Simulation summary

crystal  space group  system  theory  remark  result  experiment
BaInPt4  #216  -  LDA  -  enthalpy of formation -0.5 eV/atom  -
La2Mn2O3Te2  I4/mmm  on the lattice of La2Mn2O3Se2  HSE06  -  lowest zone-center optical phonon frequency (negative if imaginary) 78.12 cm-1  -
RhTeS2  C2/m  +2.4% biaxial strain in the (001) plane  r2SCAN  -  V/N 22 Å^3/atom  -
Tl6MoO12  R-3  -  r²SCAN+rVV10  -  enthalpy of formation -1.1 eV/atom  -
C15 Co2La  #227  -  PBEsol  -  V/N 15 Å^3/atom  -
Cu2S3SeSnZn  #1  -  r2SCAN  -  V/N 21 Å^3/atom  -
La3Zn2  #71  -  HSE06  -  calculated E_gap 0.0 eV  -
BiP2S2Sb  #1  -  r²SCAN+D3(BJ)  -  a-axis lattice constant 4.538 Å; lattice constant b 6.046 Å; unit-cell edge length c 6.760 Å; ρ_calc 4.733 g cm⁻³; mean NN distance 2.272 Å; average distance d_avg from Sb to the 2 nearest atoms 2.529 Å  -
AlGa2N4Sc  #82  -  r2SCAN  -  enthalpy of formation -1.2 eV/atom  -
Pb4S3Se2Sn  #44  -3% biaxial strain parallel to (100)  HSE12s+SOC  -  strain energy E_s 11.33 meV per atom; half-trace of the in-plane stress tensor (compression negative) -2.718 GPa  -
spinel MgO4V2  #227  +2% biaxial strain parallel to (001)  r²SCAN+D3(BJ)-ATM  not the ground state  calculated E_gap 0.0 eV  -
Sn3Ge3C2  R3m  -  r2SCAN  -  lowest zone-center optical phonon frequency (negative if imaginary) -29.59 cm-1  -
ordered Ba0.5Ca0.5As  #187  -1% uniaxial strain parallel to [1-100]  PET-OMat-S+D3(BJ) (machine-learned potential)  -  strain energy E_s 0.324 meV per atom; applied uniaxial stress (σ > 0 for tension) -0.351 GPa  -
ordered Hf0.5Zr0.5Rh2  #216  -  PBEsol  -  enthalpy of formation -0.6 eV/atom  -
Cu2K2SSe  #12  -  PBEsol  -  V/N 22 Å^3/atom  -
Rb3Al2GaBi3H3  R3  +3% uniaxial strain along [1-100]  PBEsol  without LO-TO splitting  maximum zone-center phonon frequency (no LO-TO splitting) 1552 cm-1  -
Cu2ZnI4  P-42m  -  GFN1-xTB (tight binding)  -  c13 19.41 GPa; c33 37.62 GPa; c44 16.97 GPa; Hill-averaged Poisson ratio 0.285; longitudinal sound velocity v_l (polycrystalline) 2.853 km/s; aggregate shear-wave velocity V_S 1.566 km/s  -
Cd6S5Se  P31m  -  r2SCAN  without LO-TO splitting  maximum zone-center phonon frequency (no LO-TO splitting) 289 cm-1  -
TiGeO4  Cmmm  +1.5% uniaxial strain along [001]  PET-MAD-S 1.6 (machine-learned potential)  -  direction-averaged lattice contribution to the thermal conductivity at 300 K 17.41 W m⁻¹ K⁻¹; directionally averaged lattice thermal conductivity at 300 K without isotope scattering 17.64 W m⁻¹ K⁻¹  -
RhZr  #62  at the lattice parameters of ZrAl  r²SCAN+SOC  -  electronic density of states near the Fermi level (within about 0.2 eV) 0.625 states/eV per atom  -
Ag  -  +1.5% (110) biaxial strain, out-of-plane dimension fixed  PBEsol  -  electrical resistivity at 300 K 2 uOhm cm  unstrained Ag (fcc, Fm-3m): resistivity = 1.6 μΩ cm (293 K)
Rh3Ru  #139  -  r²SCAN+D3(BJ)-ATM  -  enthalpy of formation 0.0 eV/atom  -
zinc-blende BP  F-43m  -3% biaxial strain in the (110) plane, other dimensions held  Hartree-Fock  -  calculated E_gap 7.5 eV  unstrained BP (F-43m): band gap = 2.1 eV
ordered Hf0.25Zr0.75C  #221  -  OFR2  -  electronic density of states near the Fermi level (within about 0.2 eV) 0.137 states/eV per atom  -
CsBaCl3  P4/mbm  -  DD-PBE0  -  calculated E_gap 8.3 eV  -
CuPd3W2  #25  -  WC  -  electronic density of states near the Fermi level (within about 0.2 eV) 0.563 states/eV per atom  -
B4Ni  #166  -  PBEsol  -  enthalpy of formation -0.1 eV/atom  -
AlBiS2  C2/c  -  PBEsol  -  electronic density of states near the Fermi level (within about 0.4 eV) 0.109 states/eV per atom  -
AlLiO2  #122  -  r²SCAN+D3(BJ)  -  static dielectric constant κ 6  -
Bi4Se7Sn  #164  -  TASK  -  calculated direct gap E_g,dir 1.057 eV  -
CsRbCdMg2O4  Cm  -  r2SCAN  -  V/N 17 Å^3/atom  -
Ca6S5Se  C2/m  -  r2SCAN  -  hole conductivity effective mass (directional harmonic mean) 0.510 m_e  -